Crystal  Space group  Method  Formation energy per atom [eV per atom]
Ra3Bi2O7  I4/mmm  DFT-r2SCAN  -2.1